Computed values

formula & symmetry & functional & result & experiment \\
\hline
strontium zinc oxide (SrZn₂O₃) & No. 71 & r2SCAN & density 5.99 g/cm³; energy above competing phases 33 meV/atom; cohesive energy 4.27 eV/atom & - \\
gold vanadium selenide (AuV₂Se₄) & No. 8 & r2SCAN+rVV10 & density 7.34 g/cm³; energy above competing phases 126 meV/atom; cohesive energy 4.13 eV/atom; states at Fermi level 0.27 per eV per atom & - \\
titanium copper silicide (Ti₂CuSi₄) & No. 63 & PBEsol & density 4.73 g/cm³; energy above competing phases -5 meV/atom; states at Fermi level 0.34 per eV per atom & - \\
intermetallic Ba₂Mg₇ & No. 166 & r2SCAN+rVV10 & density 2.68 g/cm³; energy above competing phases 16 meV/atom; cohesive energy 1.98 eV/atom; states at Fermi level 0.68 per eV per atom & - \\
Sn₈FeCd₇Cu₁₆Te₁₆S₁₆ & No. 42 & r2SCAN+rVV10 & density 5.60 g/cm³; energy above competing phases 65 meV/atom; cohesive energy 3.41 eV/atom; states at Fermi level 0.00 per eV per atom & - \\
half-Heusler zirconium nickel tin & No. 216 & r2SCAN & density 7.81 g/cm³; energy above competing phases -204 meV/atom; cohesive energy 5.29 eV/atom & density = 7.81 g/cm³ (MgAgAs type, X-ray density, X-ray powder diffraction) \\
Sc5ZrCo4 & P4/mmm & r2SCAN & density 5.33 g/cm³; energy above competing phases 35 meV/atom; cohesive energy 4.70 eV/atom; states at Fermi level 0.49 per eV per atom & - \\
InNaGeSe₄ & No. 82 & r2SCAN+rVV10 & density 4.54 g/cm³; energy above competing phases 14 meV/atom; cohesive energy 3.36 eV/atom & - \\